Computed values

[r2SCAN+rVV10] BAs (P6₃/mmc, no. 194), ε_biax = +0.5% in the (0001) plane (remark: doubtful: the gap is so narrow that the bands may be crossed or inverted): calculated electronic band gap = 0.07 eV [observed: unstrained BAs (zincblende, F-43m): band gap = 1.82 eV]
[DFT (PBE)] BiTaO₄ (I4₁/amd, no. 141) (remark: doubtful: it includes the strain energy of another functional's geometry): formation energy per atom = -2.12 eV atom⁻¹
[DFT (PBE)] HfPtS2Te2, sheet: ⟨d_NN⟩ = 2.546 Å, vertical distance between the top and bottom atoms = 3.328 Å, cell length a = 3.784 Å, cell parameter along the b axis = 6.322 Å, average Hf-site bond length (6 nearest neighbors) = 2.719 Å
[DFT (PBEsol)] BaBiO₂Br (I4mm, no. 107): cell volume per atom = 22.3 Å^3/atom
[DFT (PBE)] GaAlO₃ (Imma, no. 74), at 9 gigapascals: cell volume per atom = 9.0 Å^3/atom
[r2SCAN+rVV10] WVSi₂ (Pmm2, no. 25), ε_biax = +2.4% in the (010) plane: electronic density of states near the Fermi level (within about 0.2 eV) = 0.503 states/eV per atom, mean Fermi velocity ⟨v_F⟩ = 4.062 10⁵ m/s, strain-induced change in total energy = 6.211 meV/atom, direction-averaged in-plane stress σ_ip (positive for tension) = 3.440 GPa
[r2SCAN+D3(BJ)] InSbSe₃ (R3m, no. 160), ε_biax = +1.5% in the (0001) plane: calculated electronic band gap = 0.64 eV [observed: unstrained InSbSe3 (α, orthorhombic): band gap = 1.1 eV]
[DFT (LDA)] CuScCl₄ (P2/m, no. 10): calculated electronic band gap = 0.50 eV